First-principles data

DFT-HSE06 predicts that B19 MoIr (space group Pmma) (r2SCAN structure, axes b < a < c) has a G/A (ballistic) across (001) of 0.867 ×10¹⁵ S/m², a G/A (ballistic) across (100) of 1.08 ×10¹⁵ S/m², a G/A (ballistic) across (010) of 1.12 ×10¹⁵ S/m², a G/A (ballistic) across (110) of 1.16 ×10¹⁵ S/m², a G/A (ballistic) across (101) of 1.02 ×10¹⁵ S/m² and a G/A (ballistic) across (011) of 1.09 ×10¹⁵ S/m².